Computed values

ordered Zr₀.₇₅Ti₀.₂₅O₂ (P-43m), (001)-plane biaxial strain: +2.4%, cell clamped out of plane
functional: DFT-PBEsol
remark: doubtful: two programs disagree under PBEsol
average electron effective mass: 2.60 m₀

Hg₃Be₂S₅ (mercury beryllium sulfide) (R3m), -2% uniaxial strain parallel to [0001]
functional: DFT (r2SCAN)
average electron effective mass: 0.13 m₀

alpha-As₂Te₃, +3% uniaxial deformation along [001], cell otherwise fixed
functional: rev-vdW-DF2
average electron effective mass: 0.18 m₀
experiment: unstrained As2Te3 (C2/m): electron mass = 0.36 m_e (300 K)

C₅H₅ClIN (P2₁/m)
functional: HSE06+D3
remark: doubtful
average electron effective mass: 2.83 m₀